Calculated properties

MACE-MPA-0 (machine-learned potential) run on Nb4CuGa intermetallic (space group I422) (remark: without LO-TO splitting) finished: highest zone-center phonon = 226 cm-1
SevenNet-0 (machine-learned potential) run on Cu2AgAu (space group P2/m) (remark: without LO-TO splitting) finished: highest zone-center phonon = 201 cm-1